Computed values

HSE06 run on 4H-silicon carbide (#186), Be substituting for Si next to vanadium substituting for Si, 4H polytype, charge 0, spin 1/2, on the hexagonal site of Si and the quasi-cubic site of Si, about C1 symmetry, nucleus: C with 4 Si at 1.89 to 1.90 Å, 2.97 Å from the atom with the most spin finished: isotropic ¹³C hyperfine coupling a = 12.1 MHz, axial ¹³C hyperfine coupling b (A∥ = a + 2b) = 7.21 MHz, net spin on the atom (in its Voronoi cell) = 0.063 electrons, net s spin on the atom (in its PAW sphere) = 0.003 electrons, net p spin on the atom (in its PAW sphere) = 0.039 electrons
r2SCAN on HSE06 geometries run on C (Fd-3m), Pd on C's site, charge -2, spin 1, about C3v symmetry, nucleus: C with 4 C at 1.47 to 1.56 Å, 2.66 Å from the atom with the most spin, mean of 3 alike (remark: in a test radical the isotropic part was over 25% off the all-electron value) finished: isotropic ¹³C hyperfine coupling a = -5.97 MHz, axial ¹³C hyperfine coupling b (A∥ = a + 2b) = 0.49 MHz